{"formula": "pre-reactive complex for the silylation reaction NiCl2 + Si2Cl6 → Ni(SiCl3)Cl + SiCl4 in the gas phase", "case": "multiplicity = 3", "xc": "ωB97X-D3(BJ)", "Si-Cl distance (bond that the reaction forms) [Å]": 3.13, "Si-Cl Mayer bond order (bond that the reaction forms)": 0.12}
{"formula": "gas-phase oxidative addition of SiH2Cl2 to CoH(PF3)3 to form CoH(SiH2Cl)Cl(PF3)3", "xc": "ωB97X-D3(BJ)", "remark": "an atom bridges the metal and another atom in the product", "Si-Cl distance (broken bond, in the product) [Å]": 2.72, "Si-Cl Mayer bond order (broken bond, in the product)": 0.20, "Co-Si distance (new bond in the product) [Å]": 2.27, "Co-Si Mayer bond order (new bond in the product)": 0.67, "Co-Cl distance (new bond in the product) [Å]": 2.24, "Co-Cl Mayer bond order (new bond in the product)": 0.79}
{"formula": "reactant complex of the gas-phase reaction HfCl4 + Si(OH)3(Si(OH)3) → Hf(Si(OH)3)Cl3 + SiCl(OH)3", "case": "singlet; second reactant: a molecular model of an oxygen vacancy, which is an Si-Si bond; surface modeled: silica", "xc": "ωB97X-D3(BJ)", "Si-Cl distance (bond that the reaction forms) [Å]": 3.15, "Si-Cl Mayer bond order (bond that the reaction forms)": 0.09}
{"formula": "the transition state of the gas-phase addition WOF4 + SiCl(CH3)3 → W(Si(CH3)3(O))ClF4", "case": "singlet path", "xc": "ωB97X-D3(BJ)", "Si-Cl distance (breaking bond) [Å]": 2.50, "Si-Cl Mayer bond order (breaking bond)": 0.48, "W-Cl distance (forming bond) [Å]": 2.45, "W-Cl Mayer bond order (forming bond)": 0.67, "Si-O distance (forming bond) [Å]": 2.00, "Si-O Mayer bond order (forming bond)": 0.49}
{"formula": "the product complex of the gas-phase ligand exchange NiCl2 + SiH2I2 → NiClI + SiH2ClI", "case": "triplet", "xc": "ωB97X-D3(BJ)", "Si-Cl distance (bond that the reaction forms) [Å]": 2.02, "Si-Cl Mayer bond order (bond that the reaction forms)": 1.23}